Calculated properties

Q: What does MACE-MPA-0 (machine-learned potential) give for the Co-Pd compound Co$_{3}$Pd$_{2}$ (I4/mmm, tetragonal)?
A: The shear modulus (Hill average) is 84.58 GPa, the Young's modulus (Hill average) is 218.2 GPa, the elastic constant C11 is 303.5 GPa, the elastic constant C12 is 66.23 GPa, the elastic constant C13 is 144.2 GPa and the elastic constant C33 is 242.8 GPa.

Q: What does PET-OMat-S (machine-learned potential) give for As$_{3}$Hg$_{2}$I (C2/c, monoclinic)?
A: The shear modulus (Hill average) is 12.31 GPa, the Young's modulus (Hill average) is 32.47 GPa, the Poisson's ratio (Hill average) is 0.318, the longitudinal speed of sound in a polycrystal is 2.521 km/s, the transverse speed of sound in a polycrystal is 1.302 km/s and the elastic Debye temperature is 141.8 K.

Q: What does PET-OMat-S (machine-learned potential) give for ordered InP$_{0.6}$As$_{0.4}$ (Imm2, orthorhombic)?
A: The shear modulus (Hill average) is 29.05 GPa and the Young's modulus (Hill average) is 73.79 GPa.

Task: estimate the PET-OMat-S (machine-learned potential) result for the Au-Cu-Sn compound AuCuSn$_{2}$ (P$\bar{3}$m1, trigonal).
Answer: shear modulus (Hill average) 28.49 GPa, Young's modulus (Hill average) 75.77 GPa, elastic constant C11 101.6 GPa, elastic constant C12 56.38 GPa, elastic constant C13 54.70 GPa and elastic constant C33 139.6 GPa